Ir9Nb2Ti in P4/mmm, no. 123 | r2SCAN meta-GGA | volume 14.6 Å³ per atom
Hf6Rh7Al16 in Fm-3m | r2SCAN meta-GGA | volume 15.7 Å³ per atom
Mn8Ca5Sr3O23 in Pm, no. 6 | r²SCAN+U | volume 11.1 Å³ per atom
Cs3CeAc2O6 in C2/m | r²SCAN+U | volume 22.1 Å³ per atom
FeSb3(PO4)6 in R3 | r²SCAN+U | volume 13.1 Å³ per atom
La3RuN in Pnma | r2SCAN meta-GGA | volume 23.8 Å³ per atom
Ba2GeBiAs in P2_1/m, no. 11 | r²SCAN+rVV10 | volume 36.3 Å³ per atom
TcMg2SrN4 in Pmn2_1, no. 31 | r2SCAN meta-GGA | volume 14.5 Å³ per atom
V2Ni3Ir4 in C2/m | r2SCAN meta-GGA | volume 12.8 Å³ per atom
AuInP2 in C2/m | r2SCAN meta-GGA | volume 20.6 Å³ per atom
CeEu2TaO6 in P21/c | r²SCAN+U | volume 14.7 Å³ per atom
ZnCu2Y2 in P4/mbm, no. 127 | r2SCAN meta-GGA | volume 20.0 Å³ per atom
francisite-type BiCu3O8Se2I | r²SCAN+U+rVV10 | volume 15.1 Å³ per atom
RhK2O2F in P-3m1, no. 164 | r2SCAN meta-GGA | volume 13.9 Å³ per atom
SrPdGeN in P4/nmm | r2SCAN meta-GGA | volume 17.9 Å³ per atom
C16H14S4 in P2_1/c, no. 14 | r²SCAN+rVV10 | volume 10.8 Å³ per atom